With RPBE, we obtain for Ni4TiSiO8 in F-43m (remark: doubtful: it includes the strain energy of another functional's geometry) a ΔHf of -1.44 eV atom⁻¹.
With PBEsol, we obtain for BaCaHf2O6 in Fm-3m a ΔHf of -3.43 eV atom⁻¹.
Calculations on WMo3S8 in Pmm2 (+1% isotropic strain within the (010) plane) with HSE06@PBE yield a computed minimum direct energy gap of 1.952 eV.
With PBEsol, we obtain for Pd2Ni2SiGe3 in Pm (-3% biaxial strain in the (001) plane) a V/N of 13.9 Å3/atom.
With PBE, we obtain for NiSi in Pmmn a density of states within about 0.2 eV of the Fermi energy of 0.289 states/eV per atom and an avg. Fermi velocity vF of 5.718 10⁵ m/s.
With PW91, we obtain for Pb2ZrSnO6 in P4/mmm (remark: doubtful: it includes the strain energy of another functional's geometry) a ΔHf of -1.94 eV atom⁻¹.
Calculations on SnSi5C6 in P3m1 with MACE-MPA-0 (machine-learned potential) (remark: without LO-TO splitting) yield a highest Γ-point phonon frequency of 838 cm^-1.
Calculations on half-Heusler MgAuSn in F-43m with PBEsol yield a density of states within about 0.2 eV of the Fermi energy of 0.338 states/eV per atom and an avg. Fermi velocity vF of 10.12 10⁵ m/s.
Calculations on ZrNiGeSi in Pm with PBEsol yield a ΔHf of -0.46 eV atom⁻¹.
Calculations on Ge2ZrTiO6 in I4mm with PBE (remark: doubtful: it includes the strain energy of another functional's geometry) yield a ΔHf of -2.21 eV atom⁻¹.
With HSE06, we obtain for an isolated sheet of AlGa2Sb3Se9 (remark: doubtful) a conduction band minimum below the vacuum level of 4.84 eV.
With LDA, we obtain for SiGe7 in P-43m (+0.8% isotropic strain within the (111) plane) a lowest zone-center optical phonon frequency (negative if imaginary) of 79.27 cm^-1.
Calculations on an isolated sheet of Bi2Sb4Se6Te3 (in-plane εxx = εyy = +1.2%) with GLLB-SC yield a computed energy band gap of 1.41 eV.
With PBE, we obtain for InBN2 in R3m (pressure: 2 GPa) (remark: without LO-TO splitting) a highest Γ-point phonon frequency of 1146 cm^-1.
Calculations on MnFe3Ni12 in P4/mmm (-1.6% isotropic strain within the (001) plane) with MEAM (force field) yield an E_strain of 5.094 meV per atom and a mean biaxial stress (tension positive) of -4.646 GPa.
With PBE, we obtain for LaBiAl2O6 in R32 a computed minimum direct energy gap of 2.773 eV.
With PBEsol, we obtain for Li2GeMoS6 in R3 a V/N of 18.7 Å3/atom.
With PBE, we obtain for a sheet of B2PN (-0.8% uniaxial strain along a shortest lattice vector) a hole conductivity effective mass (directional harmonic mean) of 0.305 m_0, an E_strain of 1.304 meV per atom and a uniaxial stress as force per unit width (positive for tension) of -1.348 N/m.
Calculations on SrSnO2 in P4mm with r2SCAN+D3(BJ) yield a V/N of 16.8 Å3/atom.
Calculations on an isolated sheet of CrTaSe4 (uniaxial ε = -0.8% along the shortest lattice translation) with MACE-MPA-0 (machine-learned potential) yield an E_strain of 0.426 meV per atom and a uniaxial stress as force per unit width (positive for tension) of -0.475 N/m.
With rev-vdW-DF2, we obtain for WMoS4 in P-3m1 a V/N of 17.9 Å3/atom.
With r2SCANh, we obtain for an isolated sheet of Ti2Se3S3 (in the unit cell of Hf2Se3S3) (remark: doubtful: the step to a band edge, which was taken from another method's bands, may not hold here) a VBM depth below vacuum of 5.89 eV.
With MACE-MPA-0 (machine-learned potential), we obtain for WMoSb2 in P-6m2 a ΔHf of 0.48 eV atom⁻¹.
With B3LYP, we obtain for K3PBr6 in Fm-3m a computed energy band gap of 3.75 eV.